Relaxed structures from a DFT study of a Si dangling bond (backed by three O) near the interface of SiO2 on Si0.75Ge0.25(110) strained to Si

They can include metastable forms and reference structures, such as a clean host or a free molecule. Learned potentials proposed many of the starting structures, and made any amorphous part.

A reaction's end (ClGe24H7O74Si128), relaxed in HSE06:
234
Lattice="10.8886 0 0 0 11.5491 0 -0.1192 0.8476 31.2664" pbc="T T T"
Si 1.492 4.078 0.583
Si 7.948 6.097 0.641
Si 1.542 0.328 0.713
Si 7.936 2.162 0.687
Si 2.843 6.007 0.741
Si 1.483 7.895 0.65
Si 2.918 2.219 0.84
Si 6.661 8.031 0.843
Si 2.744 9.874 0.754
Si 8.027 9.932 0.815
Si 6.611 0.229 0.877
Si 6.692 4.138 0.864
Si -0.01 0.293 2.537
Si 9.489 2.194 2.499
Si -0.006 4.118 2.474
Si 9.481 6.028 2.471
Ge 0.009 7.95 2.561
Si 9.517 9.917 2.619
Si 3.989 9.906 2.739
Si 5.341 0.251 2.812
Si 4.068 2.198 2.836
Ge 5.417 4.14 2.844
Si 4.015 6.045 2.761
Ge 5.38 7.991 2.818
Si 8.152 2.19 4.493
Si 1.269 4.161 4.5
Si 8.203 6.048 4.507
Si 1.225 0.266 4.565
Si 6.781 0.285 4.637
Si 2.65 6.045 4.635
Si 1.284 7.942 4.614
Ge 8.18 9.899 4.613
Ge 2.598 2.2 4.663
Si 6.865 4.135 4.689
Si 6.821 7.941 4.686
Ge 2.63 9.9 4.664
Si 10.842 0.241 6.527
Ge 9.458 2.166 6.499
Ge 10.857 4.149 6.505
Si 4.072 6.041 6.521
Si 9.493 6.091 6.474
Si 5.449 0.253 6.571
Ge 4.068 2.206 6.602
Si 5.462 4.145 6.568
Si 5.425 7.968 6.578
Si 10.855 7.98 6.556
Si 4.075 9.895 6.58
Si 9.505 9.886 6.59
Ge 8.113 6.061 8.424
Ge 1.341 0.264 8.481
Si 6.782 0.262 8.495
Si 2.694 2.22 8.541
Si 8.112 2.187 8.477
Si 1.328 4.104 8.485
Si 6.765 4.099 8.501
Ge 2.708 6.049 8.484
Si 1.331 7.996 8.479
Si 6.739 8.006 8.528
Si 2.732 9.87 8.512
Si 8.136 9.896 8.501
Si 9.48 2.184 10.393
Si -0.022 4.08 10.407
Si 4.07 6.085 10.435
Ge 9.537 6.06 10.394
Si 0.009 8.02 10.428
Si 9.505 9.898 10.411
Ge 5.394 11.811 10.446
Si 10.844 11.817 10.44
Si 4.002 2.199 10.471
Ge 5.407 4.122 10.465
Si 5.422 7.985 10.479
Si 4.027 9.857 10.475
Si 8.125 2.188 12.315
Si 1.31 4.097 12.344
Si 2.667 2.184 12.393
Si 6.777 4.089 12.413
Ge 2.665 6.063 12.351
Ge 8.127 6.05 12.378
Si 1.298 8.02 12.401
Si 6.738 7.99 12.43
Si 2.697 9.897 12.417
Ge 8.155 9.897 12.382
Si 1.337 11.801 12.355
Si 6.769 11.832 12.397
Ge 9.516 2.212 14.24
Si 4.049 2.167 14.294
Si 5.416 4.067 14.325
Si 0.001 4.15 14.284
Ge 4.096 6.064 14.323
Si 9.525 6.061 14.297
Si -0.035 7.978 14.345
Ge 0.012 11.776 14.344
Si 5.408 11.822 14.31
Si 5.417 8.035 14.381
Si 4.022 9.918 14.382
Si 9.479 9.861 14.37
Si 1.457 4.095 16.131
Ge 8.063 6.056 16.177
Si 8.067 9.907 16.248
Si 6.74 11.82 16.239
Si 2.776 2.165 16.25
Ge 8.19 2.185 16.252
Si 6.734 4.085 16.255
Si 2.726 6.03 16.256
Si 1.355 11.845 16.328
Ge 1.302 7.968 16.35
Si 6.679 8.021 16.371
Si 2.705 9.918 16.369
Si 0.179 4.194 18.035
Si 9.508 5.938 18.025
Si 9.666 2.32 18.148
Si 4.111 2.181 18.198
Si 5.449 4.102 18.229
Si 4.036 5.981 18.191
Si 10.65 7.975 18.228
Si 9.402 9.974 18.153
Si -0.035 11.809 18.247
Si 5.433 11.789 18.193
Si 5.282 7.943 18.348
Si 3.983 9.968 18.378
O 8.599 5.494 19.329
H 3.187 2.171 19.37
O 8.627 2.742 19.353
O 1.029 4.343 19.452
O 3.098 5.973 19.54
O 8.527 10.12 19.545
O 6.42 11.723 19.506
O 6.396 4.097 19.585
O 0.838 11.581 19.625
O 6.124 7.677 19.758
O 3.102 10.268 19.755
Si 7.977 4.117 19.912
Si 1.898 5.333 20.396
Si 7.415 10.867 20.44
Si 0.265 7.916 20.504
Si 1.75 10.643 20.578
O 1.01 6.548 20.978
O 1.052 9.248 21.001
H 9.836 7.94 21.162
Si 6.138 8.181 21.288
O 6.644 9.716 21.272
O 8.329 4.11 21.461
O 8.06 11.912 21.482
O 2.477 4.493 21.631
O 4.656 8.165 21.955
O 1.916 11.437 21.97
O 7.034 7.223 22.253
O 4.928 3.958 22.516
O 3.058 2.087 22.556
Si 3.335 3.674 22.694
Si 8.744 4.599 22.92
Si 7.683 0.839 22.981
O 6.543 1.977 22.997
O 9.195 6.157 23.001
Si 2.058 0.975 23.156
Si 6.064 3.411 23.549
O 10.003 3.761 23.461
Si 8.116 7.268 23.477
Si 4.491 8.307 23.558
O 9.002 1.373 23.699
O 0.685 1.669 23.659
O 8.467 8.849 23.671
O 7.09 11.123 23.75
O 7.365 4.354 23.753
O 3.332 9.35 23.919
Si 10.196 2.322 24.17
O 2.905 4.049 24.217
O 4.067 6.871 24.183
O 5.879 8.857 24.177
H 0.678 9.326 24.16
Si 7.256 9.684 24.398
O 2.666 11.784 24.468
O 5.317 3.342 24.988
O 7.811 6.832 25.027
O 0.981 9.773 24.952
Si 2.538 10.258 24.983
Si 3.86 3.808 25.51
Si 3.551 6.685 25.712
H 10.54 10.666 25.723
O 10.109 2.566 25.783
O 1.956 6.946 25.823
O 7.482 9.823 25.981
O 9.849 11.241 26.078
O 10.245 7.153 26.156
Cl 6.113 0.933 26.312
O 9.015 4.891 26.334
O 3.945 5.228 26.274
Si 8.768 6.486 26.29
H 10.287 12.057 26.323
O 3.24 2.688 26.474
O 3.068 10.091 26.506
O 4.333 7.797 26.561
Si 0.779 7.104 26.92
Si 9.469 3.48 26.967
Si 6.733 10.731 27.077
Si 4.08 9.161 27.375
O 8.071 7.052 27.631
O 5.442 9.95 27.583
O 8.186 2.816 27.699
O 1.398 1.365 27.843
O 1.014 8.425 27.808
Si 2.674 2.349 27.937
O 0.885 5.899 27.974
O 10.533 3.674 28.166
O 7.586 11.005 28.396
O 2.218 3.727 28.655
O 9.932 12.141 28.731
O 3.776 1.58 28.835
Si 0.831 4.543 28.819
O 9.737 9.503 28.756
O 3.708 8.69 28.885
O 7.463 4.967 28.986
Si 7.413 6.562 29.015
Si 0.414 9.242 29.05
Si 7.505 3.372 29.056
O 5.88 7.08 29.115
Si 8.992 10.887 29.122
Si 0.618 12.182 29.052
O 5.971 2.905 29.16
O 1.178 10.668 29.164
Si 4.811 2.123 29.946
Si 4.717 7.899 29.892
O 8.29 7.043 30.303
O 8.347 2.922 30.376
O 0.586 4.853 30.388
O 0.795 1.389 30.464
O 0.567 8.521 30.485
O 3.799 6.881 30.748
O 8.812 10.906 30.722
O 5.498 0.946 30.813
O 3.978 3.082 30.946
O 5.459 8.959 30.862
H 3.578 10.767 30.889
H 5.595 5.003 31.021

A reaction's end (ClGe24H7O74Si128), relaxed in HSE06:
234
Lattice="10.8886 0 0 0 11.5491 0 -0.1192 0.8476 31.2664" pbc="T T T"
Si 1.504 0.315 0.644
Si 1.516 4.104 0.56
Si 7.971 6.084 0.647
Si 7.948 2.166 0.686
Si 2.884 6.031 0.721
Si 1.508 7.901 0.698
Si 2.752 9.888 0.745
Si 2.901 2.205 0.788
Si 8.088 9.924 0.833
Si 6.651 0.213 0.866
Si 6.697 4.137 0.867
Si 6.71 8.034 0.857
Si 0.011 0.298 2.523
Si 9.511 2.201 2.49
Si 0.026 4.122 2.467
Si 9.502 6.024 2.475
Ge 0.022 7.95 2.587
Si 9.546 9.923 2.649
Si 4.046 6.04 2.745
Si 4.005 9.908 2.726
Si 5.362 0.246 2.794
Si 4.054 2.175 2.798
Ge 5.414 4.116 2.837
Ge 5.402 7.993 2.814
Si 8.17 2.189 4.484
Si 1.292 4.158 4.495
Si 8.209 6.04 4.5
Si 1.241 0.266 4.553
Si 6.792 0.289 4.629
Si 2.673 6.043 4.62
Si 1.305 7.939 4.624
Ge 8.189 9.902 4.623
Ge 2.617 2.194 4.654
Si 6.871 4.124 4.678
Si 6.835 7.94 4.686
Ge 2.648 9.899 4.656
Si 10.855 0.237 6.516
Ge 9.474 2.163 6.491
Ge -0.015 4.146 6.497
Si 4.086 6.037 6.514
Si 9.503 6.084 6.466
Si 5.461 0.252 6.565
Ge 4.082 2.203 6.596
Si 5.475 4.14 6.563
Si -0.023 7.975 6.557
Si 5.437 7.965 6.577
Si 4.089 9.893 6.573
Si 9.518 9.883 6.593
Ge 8.123 6.056 8.418
Ge 1.351 0.259 8.47
Si 6.794 0.259 8.489
Si 2.703 2.215 8.532
Si 8.124 2.183 8.467
Si 1.338 4.1 8.48
Si 6.776 4.095 8.496
Ge 2.719 6.044 8.478
Si 1.341 7.991 8.478
Si 6.749 8 8.527
Si 2.742 9.865 8.503
Si 8.145 9.891 8.501
Si 9.488 2.179 10.384
Si -0.013 4.076 10.401
Si 4.077 6.08 10.433
Ge 9.546 6.055 10.389
Si 0.018 8.014 10.426
Si 9.513 9.892 10.411
Si -0.038 11.812 10.427
Ge 5.403 11.806 10.439
Si 4.01 2.194 10.463
Ge 5.414 4.117 10.458
Si 5.43 7.979 10.477
Si 4.036 9.851 10.467
Si 8.129 2.185 12.303
Si 1.316 4.093 12.338
Si 1.343 11.793 12.338
Si 2.672 2.178 12.384
Si 6.781 4.086 12.407
Ge 8.133 6.045 12.37
Ge 2.671 6.057 12.351
Si 1.304 8.015 12.398
Si 6.741 7.983 12.431
Si 2.704 9.89 12.406
Ge 8.159 9.889 12.381
Si 6.775 11.827 12.391
Ge 9.523 2.209 14.223
Si 4.053 2.162 14.284
Si 0.008 4.148 14.279
Si 5.418 4.062 14.319
Ge 4.093 6.057 14.331
Si 9.529 6.058 14.289
Si -0.029 7.972 14.342
Ge 0.01 11.768 14.319
Si 5.41 11.815 14.303
Si 5.418 8.024 14.384
Si 9.478 9.85 14.37
Si 4.027 9.91 14.373
Si 1.461 4.093 16.129
Si 2.778 2.162 16.238
Ge 8.192 2.179 16.229
Si 6.739 4.077 16.246
Ge 8.064 6.049 16.166
Si 8.053 9.888 16.244
Si 6.746 11.814 16.228
Si 2.73 6.027 16.275
Si 1.356 11.843 16.291
Ge 1.303 7.964 16.352
Si 6.665 8.004 16.385
Si 2.705 9.918 16.355
Si 0.181 4.181 18.033
Si 9.511 5.927 18.012
Si 9.663 2.312 18.122
Si 9.39 9.962 18.142
Si 4.113 2.174 18.187
Si 5.456 4.09 18.222
Si 4.037 5.959 18.223
Si 10.646 7.964 18.226
Si -0.054 11.796 18.183
Si 5.449 11.794 18.186
Si 5.258 7.943 18.375
Si 3.988 9.98 18.361
O 8.624 2.729 19.329
O 8.582 5.486 19.303
H 3.191 2.163 19.36
O 1.023 4.314 19.455
O 8.543 10.147 19.548
O 0.824 11.546 19.545
O 6.437 11.746 19.499
O 6.395 4.077 19.585
O 3.132 5.882 19.592
O 3.114 10.3 19.733
O 6.066 7.723 19.81
Si 7.979 4.103 19.894
Si 1.897 5.275 20.427
Si 7.437 10.906 20.443
Si 0.286 7.893 20.498
Si 1.735 10.641 20.524
O 1.025 6.521 20.971
O 1.086 9.228 20.954
H 9.862 7.934 21.163
Si 6.087 8.26 21.331
O 6.665 9.768 21.29
O 8.366 4.103 21.436
O 8.089 11.962 21.476
O 2.412 4.41 21.678
O 1.824 11.489 21.881
O 4.607 8.325 21.997
O 6.943 7.283 22.312
O 4.873 3.893 22.521
O 3.038 2.011 22.656
Si 3.289 3.605 22.748
Si 8.68 4.68 22.886
O 9.152 6.231 22.93
Si 7.737 0.881 22.984
O 6.662 2.071 23.019
Si 1.893 0.967 23.119
O 0.629 1.899 23.487
Si 8.076 7.305 23.486
Si 6.051 3.462 23.552
O 9.868 3.852 23.558
Si 4.433 8.419 23.606
O 7.267 4.519 23.668
O 8.435 8.879 23.689
O 9.054 1.335 23.766
O 7.165 11.169 23.761
O 3.192 9.361 23.986
Si 10.169 2.401 24.179
O 4.115 6.938 24.197
O 5.824 8.981 24.231
O 2.93 4.045 24.273
Si 7.242 9.735 24.423
H 0.16 9.466 24.459
O 2.048 11.634 24.457
Cl 4.644 12.11 24.848
O 5.383 3.414 25.035
O 7.837 6.844 25.04
Si 2.241 10.142 25.041
O 0.776 9.473 25.191
H 5.674 0.917 25.585
Si 3.91 3.852 25.556
Si 3.616 6.74 25.729
O 10.124 2.565 25.804
O 2.015 6.935 25.832
O 7.573 9.886 25.997
O 10.278 7.111 26.166
O 4.029 5.288 26.29
Si 8.792 6.482 26.299
O 8.997 4.877 26.373
O 2.871 10.053 26.538
O 6.828 0.781 26.637
O 3.277 2.774 26.561
O 4.367 7.886 26.571
Si 0.823 7.049 26.907
Si 9.483 3.471 26.98
H 7.356 1.489 27.053
Si 6.829 10.784 27.117
Si 4.069 9.291 27.31
O 5.34 10.26 27.301
O 8.101 7.062 27.637
O 8.164 2.792 27.691
O 1.401 1.329 27.828
O 0.916 5.77 27.879
O 1.08 8.284 27.903
Si 2.67 2.318 27.97
O 10.487 3.629 28.233
O 7.549 10.704 28.548
O 9.901 11.972 28.587
O 3.778 1.528 28.849
O 2.178 3.641 28.766
Si 0.815 4.503 28.838
O 9.774 9.371 28.778
O 3.845 8.863 28.863
O 7.429 4.972 28.95
Si 7.427 6.573 29.01
Si 0.581 12.107 28.983
O 5.972 2.867 29.129
Si 7.489 3.387 29.062
O 5.911 7.13 29.108
Si 0.458 9.159 29.08
O 1.179 10.61 29.138
Si 9.014 10.736 29.168
Si 4.824 2.085 29.942
Si 4.762 7.983 29.87
O 8.312 7.007 30.308
O 0.681 1.303 30.418
O 8.348 2.941 30.364
O 0.569 4.909 30.385
O 0.589 8.5 30.543
O 3.793 6.978 30.692
O 5.542 0.92 30.799
O 8.932 10.869 30.767
O 4.012 3.055 30.945
O 5.518 8.995 30.876
H 3.582 10.753 30.877
H 5.608 5.014 31.013

A reaction's end (ClGe24H5O73Si128), relaxed in HSE06:
231
Lattice="10.8886 0 0 0 11.5491 0 -0.1192 0.8476 31.2664" pbc="T T T"
Si 1.501 4.083 0.571
Si 7.961 6.097 0.642
Si 1.481 7.898 0.644
Si 1.522 0.323 0.666
Si 7.944 2.167 0.679
Si 2.85 6.017 0.73
Si 2.742 9.879 0.735
Si 2.91 2.209 0.816
Si 6.691 8.041 0.847
Si 8.057 9.944 0.805
Si 6.626 0.231 0.87
Si 6.696 4.142 0.857
Si 0.001 0.3 2.522
Si 9.497 2.2 2.491
Si 0.006 4.121 2.468
Si 9.492 6.03 2.47
Ge 0.016 7.954 2.559
Si 9.532 9.925 2.617
Si 4.024 6.051 2.749
Si 3.99 9.91 2.722
Si 5.348 0.251 2.801
Si 4.062 2.191 2.816
Ge 5.413 4.136 2.831
Ge 5.39 8 2.81
Si 8.158 2.194 4.484
Si 1.28 4.165 4.494
Si 8.205 6.049 4.5
Si 1.233 0.271 4.553
Si 6.786 0.29 4.629
Si 2.661 6.051 4.626
Si 1.294 7.947 4.609
Ge 8.186 9.905 4.606
Ge 2.607 2.203 4.656
Si 6.865 4.136 4.676
Si 6.827 7.947 4.681
Ge 2.639 9.905 4.654
Si 10.848 0.246 6.517
Ge 9.465 2.171 6.491
Ge -0.024 4.154 6.498
Si 4.08 6.046 6.514
Si 9.497 6.094 6.467
Si 10.861 7.984 6.549
Si 5.456 0.258 6.565
Ge 4.076 2.211 6.597
Si 5.469 4.149 6.561
Si 5.432 7.974 6.575
Si 4.083 9.9 6.572
Si 9.512 9.892 6.583
Ge 8.12 6.067 8.42
Ge 1.346 0.269 8.473
Si 6.789 0.268 8.49
Si 2.7 2.225 8.534
Si 8.12 2.192 8.471
Si 1.334 4.11 8.479
Si 6.772 4.105 8.495
Ge 2.715 6.054 8.477
Si 1.337 8.001 8.473
Si 6.746 8.011 8.526
Si 2.738 9.875 8.504
Si 8.143 9.901 8.495
Si 9.487 2.19 10.388
Si -0.015 4.087 10.403
Si 4.076 6.092 10.429
Ge 9.544 6.067 10.391
Si 0.017 8.026 10.423
Si 9.512 9.904 10.406
Si -0.037 11.823 10.435
Ge 5.401 11.817 10.441
Si 4.008 2.205 10.465
Ge 5.413 4.128 10.458
Si 5.428 7.992 10.478
Si 4.033 9.863 10.469
Si 8.131 2.196 12.311
Si 1.317 4.105 12.34
Ge 2.673 6.071 12.346
Si 2.674 2.191 12.388
Si 6.783 4.097 12.407
Ge 8.134 6.058 12.375
Si 1.304 8.028 12.397
Si 6.743 7.998 12.431
Si 2.705 9.904 12.412
Ge 8.162 9.904 12.378
Si 1.343 11.808 12.351
Si 6.775 11.839 12.394
Ge 9.521 2.221 14.237
Si 4.055 2.175 14.289
Si 5.422 4.074 14.318
Si 0.008 4.159 14.281
Ge 4.103 6.073 14.319
Si 9.531 6.07 14.294
Si -0.028 7.986 14.342
Ge 0.017 11.784 14.341
Si 5.415 11.829 14.309
Si 5.426 8.043 14.389
Si 4.029 9.925 14.379
Si 9.485 9.868 14.366
Si 1.463 4.103 16.128
Si 2.783 2.173 16.245
Si 6.738 4.094 16.248
Si 2.73 6.04 16.249
Ge 8.067 6.064 16.174
Si 8.076 9.916 16.247
Si 6.75 11.829 16.238
Ge 8.196 2.195 16.25
Ge 1.307 7.977 16.348
Si 1.36 11.855 16.325
Si 6.687 8.03 16.385
Si 2.71 9.928 16.365
Si 0.184 4.201 18.032
Si 9.513 5.944 18.022
Si 9.671 2.329 18.149
Si 9.416 9.984 18.149
Si 4.118 2.188 18.194
Si 5.448 4.113 18.219
Si 4.036 5.993 18.185
Si 10.654 7.979 18.225
Si -0.023 11.821 18.249
Si 5.447 11.8 18.195
Si 5.277 7.955 18.363
Si 3.991 9.984 18.373
O 8.602 5.505 19.327
H 3.193 2.178 19.364
O 8.635 2.755 19.355
O 1.035 4.348 19.449
O 3.095 5.99 19.531
O 8.54 10.133 19.539
O 6.431 11.731 19.511
O 6.397 4.107 19.573
O 0.852 11.599 19.627
O 3.117 10.291 19.749
O 6.067 7.688 19.803
Si 7.975 4.129 19.907
Si 1.9 5.344 20.391
Si 7.435 10.88 20.441
Si 0.268 7.926 20.503
Si 1.762 10.654 20.577
O 1.005 6.552 20.975
O 1.069 9.253 20.971
H 9.84 7.958 21.163
Si 6.113 8.215 21.325
O 6.676 9.726 21.28
O 8.305 4.127 21.461
O 8.088 11.93 21.479
O 2.49 4.511 21.625
O 4.646 8.275 22.023
O 1.936 11.435 21.972
O 6.984 7.233 22.294
O 3.059 2.093 22.521
O 4.935 3.954 22.509
Si 3.34 3.674 22.679
Si 8.73 4.6 22.921
Si 7.706 0.839 22.982
O 6.604 2.01 23.004
O 9.181 6.16 23.004
Si 2.077 0.978 23.153
O 9.959 3.715 23.45
Si 8.097 7.266 23.488
Si 6.071 3.427 23.55
Si 4.465 8.363 23.629
O 0.703 1.677 23.652
O 8.438 8.85 23.67
O 7.045 11.13 23.707
O 9.032 1.274 23.765
O 7.352 4.391 23.763
O 3.249 9.327 24.028
Si 10.205 2.289 24.181
O 2.906 4.038 24.203
O 4.082 6.888 24.197
O 5.846 8.914 24.289
Si 7.254 9.716 24.397
O 2.735 11.83 24.463
H 0.524 9.247 24.806
O 5.319 3.345 24.986
O 7.808 6.835 25.042
O 0.899 10.099 25.025
Si 2.497 10.336 25.042
Si 3.856 3.803 25.5
Si 3.52 6.679 25.704
O 10.109 2.547 25.785
O 1.918 6.941 25.785
O 7.636 9.971 25.948
O 10.241 7.167 26.156
Cl 6.069 0.935 26.342
O 9.042 4.887 26.348
O 3.912 5.222 26.265
Si 8.771 6.478 26.297
O 3.255 2.682 26.473
O 3.098 10.147 26.547
O 4.257 7.774 26.602
Si 0.774 7.071 26.919
Si 9.478 3.457 26.966
Si 6.758 10.744 27.064
Si 4.089 9.171 27.372
O 5.525 9.846 27.485
O 8.077 7.053 27.635
O 8.179 2.815 27.691
O 1.425 1.346 27.819
O 1.026 8.383 27.818
Si 2.69 2.333 27.931
O 0.884 5.851 27.945
O 10.534 3.635 28.179
O 7.582 11.001 28.406
O 9.942 12.083 28.606
O 2.223 3.701 28.664
O 9.734 9.484 28.729
O 3.79 1.566 28.834
Si 0.832 4.51 28.818
O 3.748 8.76 28.906
O 7.463 4.971 28.984
Si 7.417 6.565 29.019
Si 0.413 9.222 29.04
Si 0.615 12.158 28.995
Si 7.507 3.375 29.05
O 5.889 7.093 29.119
O 1.177 10.645 29.139
Si 8.999 10.872 29.112
O 5.974 2.909 29.156
Si 4.821 2.119 29.942
Si 4.737 7.928 29.896
O 8.301 7.042 30.304
O 0.741 1.352 30.425
O 8.353 2.922 30.367
O 0.59 4.853 30.379
O 0.55 8.519 30.486
O 3.805 6.911 30.738
O 8.853 10.927 30.711
O 5.515 0.943 30.806
O 3.988 3.077 30.941
O 5.491 8.976 30.867
H 3.579 10.764 30.873
H 5.602 5.013 31.011
